Computed values

When an O atom (bonded to C and Si; accepting an H bond from O; one of 3 alike) of intact adsorbed Si(OEt)4 on amorphous InGaZnO4 with 6.9 OH groups/nm² (coverage 0.86 per nm²) is calculated with r2SCAN on r2SCAN+rVV10 geometries (remark: one small patch, and a learned potential made the glass; the surface is metastable, as it has a lower form; partly dissociated, with a bond stretched by over 18%; a bond of the surface opens), the Bader effective charge of oxygen in the ground state is -1.36 e, the final-state partial charge on O from Bader analysis, including the charge of the core hole is -0.79 e, the core-hole-induced increase in the adsorbate's Bader electron count (overestimates CT) is 0.13 and the CLS_max − CLS_min for O 1s over like atoms (initial state) is 0.18 eV.
We ran r2SCAN+rVV10 on a surface O atom (bonded to Si, and to Ga of the adsorbate; 1.2 Å below the adsorbate-free surface's top heavy atom; one of 2 alike) beside the adsorbed product of the step O-H* + O-GaMe2* → (O)2GaMe* + CH4 (earlier: GaMe3 binds at O-H and loses Me as CH4) on amorphous SiO2 with 4.1 OH groups/nm² (coverage 0.69 per nm²) (remark: one small patch, and a learned potential made the glass; the surface is metastable, as it has a lower form; the product may have lower forms) and found that its length of the O–Si bond is 1.58 angstrom and its O–Ga bond length to the adsorbate is 1.76 angstrom.